First-principles data

Formula & Space group & System & Functional & Result \\
\hline
ordered Na0.75Li0.25DyPd6O8 & Im-3 & treated as non-magnetic & r2SCAN & mass per unit volume 8.29 g/cm³; DOS at E_F 0.14 per eV per atom \\
Fe2Al & P-3m1 & - & r2SCAN & B_0 155 GPa \\
ordered LiBa0.75Sr0.25P & P-3m1 & - & HSE06 & mean atomic volume 24.5 Å3/atom \\
PtCu & P63/mmc & - & revTPSS & mean atomic volume 13.4 Å3/atom \\